Cs2KNpF6 (space group R-3m); r2SCAN meta-GGA; D$_{calc}$ 4.78 g cm⁻³
calcium diselenite (space group C2/c); r2SCAN meta-GGA; D$_{calc}$ 3.62 g cm⁻³
C14 Laves phase TaCo$_{2}$; r2SCAN meta-GGA; D$_{calc}$ 12.9 g cm⁻³ [measured: TaCo2 (α, MgZn2 type, P63/mmc): density 12.73 g/cm³ (X-ray density, X-ray diffraction)]
KLiTiO$_{3}$ (space group Cmcm); r2SCAN meta-GGA; D$_{calc}$ 3.14 g cm⁻³
LaAg$_{2}$BiO$_{2}$Se$_{2}$ (space group P4mm); r2SCAN meta-GGA; D$_{calc}$ 7.98 g cm⁻³
MgZr$_{6}$O$_{12}$ (space group R-3); r2SCAN meta-GGA; D$_{calc}$ 5.68 g cm⁻³
CrSb2O2Se3 (space group I4/mmm); r2SCAN meta-GGA; D$_{calc}$ 6.54 g cm⁻³
Au2Ge3 (space group P63/mmc); r2SCAN meta-GGA; D$_{calc}$ 10.1 g cm⁻³